Calculations on the (100) surface of Ta5Mo4 (I4/mmm) (9.6 Å film) with PBEsol yield a density of states within about 0.2 eV of the Fermi level of 1.009 states/eV per atom.

With LDA, we obtain for a (010)-oriented surface of monoclinic Ca5As4P4 (C2/m) (12.1 Å slab) (remark: doubtful: it includes the strain energy of another functional's geometry) a surface energy of 0.70 J/m2.

Calculations on a (100)-oriented surface of tetragonal NpAsTe (P4/nmm) (8.1 Å slab) with PBEsol yield a net moment of 1.25 μB/atom.

With PBEsol, we obtain for a (110)-oriented surface of tetragonal Cu4PdY5 (P4/mmm) (4.9 Å slab) a work function of 3.15 eV.

Calculations on an Ag-for-In substitution in monoclinic indium orthoniobate (P2/c) (dopant: Ag, 25%) with mBJ (remark: doubtful: the cells may differ in a second way, such as a distortion that only some of them made, so their differences needn't come from the stated change) yield a computed widest gap near the Fermi level of 2.292 eV and a computed gap between filled and empty levels of 1.225 eV.

Calculations on tetragonal CsHBr2 (I4/mcm) with PET-MAD-S 1.6 (machine-learned potential) yield an energy of formation of -1.29 eV/atom.

With rVV10, we obtain for orthorhombic CuAsSe2 (Pnma) a lattice constant a of 6.332 Å, a lattice constant b of 3.923 Å and a lattice constant c of 15.06 Å.

Calculations on a (11-20)-oriented surface of hexagonal AgBaP (P6_3/mmc) (11.1 Å slab) with PBEsol yield an electron affinity of 3.15 eV.

With v2-sregTM, we obtain for a Pb-for-Bi substitution in rhombohedral Ru2BiLaO6 (R3) (1 of 4 replaced) (remark: doubtful: the average over energy may be far from the value at the Fermi level itself, and can even change the other way) a density of states within about 0.4 eV of the Fermi level of 0.737 states/eV per atom.

Calculations on tetragonal ZnSr2Ba (P4mm) with PET-OMAD-S (machine-learned potential) yield an energy of formation of -0.07 eV/atom.

With r2SCAN+SOC, we obtain for a S-for-Se substitution in monoclinic Bi2Sc3Se (C2/m) (1 of 6 replaced) a density of states within about 0.4 eV of the Fermi level of 0.456 states/eV per atom.

With r2SCAN, we obtain for the (100) surface of CrFe3Ir4 (I4/mmm) (9.3 Å film) (remark: doubtful: it includes the strain energy of another functional's geometry) a surface energy of 2.96 J/m2.

Calculations on rhombohedral NiSrSi2 (R-3m) with MACE-MPA-0 (machine-learned potential) yield a volume of 19.1 Å³/atom.

Calculations on monoclinic cobalt digermanide (C2/m) with LDA yield a computed band gap of 0.00 eV. Experiment gives CoGe2 (phase not stated) a band gap of 0 eV (metallic, no gap).

Calculations on a (10-10)-oriented surface of hexagonal triiron aluminide (P6_3/mmc) (8.8 Å slab) with r2SCAN yield a mean distance to the nearest neighbour of 2.484 Å, a distance between the film's outermost nuclei of 7.637 Å and a shortest distance between two atoms of 2.396 Å.

With DD-r2SCANH, we obtain for a P-for-C substitution in cubic HgRb2C4N4 (1 of 16 replaced) a computed gap between filled and empty levels of 4.769 eV, a net spin moment of the cell of 1 μB and a largest spin moment on one atom of 0.406 μB.

Calculations on a (110)-oriented surface of monoclinic Ag2SrTe2 (C2/c) (9.7 Å slab) with r2SCAN yield a surface energy of 0.29 J/m2.

With HSE06, we obtain for a (110)-oriented surface of tetragonal Zn4CoHf5 (P4/mmm) (9.1 Å slab) a computed band gap of 0.00 eV.

Calculations on a (010)-oriented surface of orthorhombic AlZn5Cu6 (Cmmm) (18.9 Å slab) with r2SCAN yield a mean distance to the nearest neighbour of 2.518 Å, a distance between the film's outermost nuclei of 16.66 Å and a shortest distance between two atoms of 2.481 Å.

With PBEsol, we obtain for a (101)-oriented surface of tetragonal RhFeTi4 (P4/mmm) (8.6 Å slab) a surface energy of 2.44 J/m2.

With HSE06, we obtain for CdZn7Te8 (Cm) a computed widest gap near the Fermi level of 1.885 eV and a computed gap between filled and empty levels of 1.885 eV.

Calculations on a (10-10)-oriented surface of hexagonal Ti2NSb (P6_3/mmc) (13.9 Å slab) with PBEsol yield a surface energy of 2.16 J/m2.

Calculations on orthorhombic In4PdCe (Cmcm) with HSE06 yield a computed band gap of 0.00 eV.

Calculations on the (11-20) surface of Sc4GaAlN2 (P-6m2) (4.8 Å film) with r2SCAN+SOC yield a work function of 3.19 eV.